{"compound": "gaseous GaCl3(C2H4)", "system": "name: trichloro(ethylene)gallium", "method": "binary-encounter-Bethe (BEB) theory on G0W0 levels//ωB97X-D3(BJ)", "remark": "not checked against measurements", "electron energy at which the ionization cross section peaks [eV]": 72}
{"compound": "gaseous CH3C≡CH", "system": "name: propyne", "method": "binary-encounter-Bethe (BEB) theory on G0W0 levels//ωB97X-D3(BJ)", "remark": "not checked against measurements", "electron energy at which the ionization cross section peaks [eV]": 72}
{"compound": "gaseous SbCl2(NiPr2)", "system": "name: dichloro(diisopropylamido)antimony", "method": "binary-encounter-Bethe (BEB) theory on Hartree-Fock orbitals with an ωB97M-V threshold", "remark": "not checked against measurements", "electron energy at which the ionization cross section peaks [eV]": 72}
{"compound": "gaseous SeH(NEt2)", "system": "name: (diethylamido)hydridoselenium", "method": "binary-encounter-Bethe (BEB) theory on Hartree-Fock orbitals with an ωB97M-V threshold", "remark": "not checked against measurements", "electron energy at which the ionization cross section peaks [eV]": 71}
{"compound": "gaseous SnH2(iPr)", "system": "name: dihydrido(isopropyl)tin", "method": "binary-encounter-Bethe (BEB) theory on G0W0 levels//ωB97X-D3(BJ)", "remark": "not checked against measurements", "electron energy at which the ionization cross section peaks [eV]": 63}
{"compound": "gaseous SiI", "system": "name: iodosilylidyne radical", "method": "binary-encounter-Bethe (BEB) theory on G0W0 levels//ωB97X-D3(BJ)", "remark": "not checked against measurements", "electron energy at which the ionization cross section peaks [eV]": 49}
{"compound": "gaseous GeCl3(NHtBu)", "system": "name: (tert-butylamino)trichlorogermane", "method": "binary-encounter-Bethe (BEB) theory on G0W0 levels//ωB97X-D3(BJ)", "remark": "not checked against measurements", "electron energy at which the ionization cross section peaks [eV]": 71}
{"compound": "gaseous InMe(NMe3)", "system": "name: methyl(trimethylamine)indium", "method": "binary-encounter-Bethe (BEB) theory on G0W0 levels//ωB97X-D3(BJ)", "remark": "not checked against measurements", "electron energy at which the ionization cross section peaks [eV]": 70}
{"compound": "gaseous SF2", "system": "name: sulfur difluoride", "method": "binary-encounter-Bethe (BEB) theory on G0W0 levels//ωB97X-D3(BJ)", "remark": "not checked against measurements", "electron energy at which the ionization cross section peaks [eV]": 97}
{"compound": "gaseous MeC≡CMe", "system": "name: 2-butyne", "method": "binary-encounter-Bethe (BEB) theory on G0W0 levels//ωB97X-D3(BJ)", "remark": "not checked against measurements", "electron energy at which the ionization cross section peaks [eV]": 72}
{"compound": "gaseous SeMe(NHtBu)", "system": "name: (tert-butylamido)(methyl)selenium", "method": "binary-encounter-Bethe (BEB) theory on G0W0 levels//ωB97X-D3(BJ)", "remark": "not checked against measurements", "electron energy at which the ionization cross section peaks [eV]": 69}
{"compound": "gaseous In(OEt)", "system": "name: ethoxoindium", "method": "binary-encounter-Bethe (BEB) theory on G0W0 levels//ωB97X-D3(BJ)", "remark": "not checked against measurements", "electron energy at which the ionization cross section peaks [eV]": 78}